Computed values

crystal & symmetry & functional & remark & D(E) averaged from about 0.4 eV below to about 0.4 eV above E_F [states/eV per atom] \\
\hline
SnAu5 & R32 & DFT (PBE) & doubtful: the k-mesh, or the interpolation on it, may be too coarse & 0.254 \\